First-principles data

Within EAM (force field), the Ag (0001) surface [R-3m, rhombohedral] (film thickness 21.3 Å) is found to have a surface energy of 0.6 J/m2. In experiments on Ag (Fm-3m), the mean surface energy is 1.14 J/m² (crystal-vapour).

The (111) surface of PdRu3 [Pm-3m] (13.1 Å film) was studied in GGA-PBEsol, where its mean distance to the nearest neighbour equals 2.616 Å, its distance between the film's outermost nuclei equals 10.92 Å and its shortest distance between two atoms equals 2.567 Å.

Within GGA-PBE, a sheet of SnO is found to have a lattice constant a of 3.834 Å and a height between the outermost atoms of 2.354 Å.

Within vdW-DF-cx, the rutile VO2 (100) surface (film thickness 6.9 Å) (remark: doubtful: it includes the strain energy of another functional's geometry) is found to have a surface energy of 1.0 J/m2.

The neutral Si vacancy (site 1 of 5) in SnSi5 [P-3m1, trigonal] (36-atom simulation cell) was studied in GGA-PBEsol, where its density of states within about 0.4 eV of the Fermi level equals 0.160 states/eV per atom.

Within PET-OMat-S (machine-learned potential), NiCoFe [P3m1, trigonal] is found to have an energy of formation of 0.0 eV/atom.

N substituting for Ge in GeSi7 [R3m] (1 in 4) was studied in PET-OMat-S (machine-learned potential), where its substitution energy equals 1.2 eV.

A sheet of Mo4S3Te5 [Pm] (2 layers) was studied in PBE+D3(BJ) (remark: doubtful), where its work function equals 4.3 eV.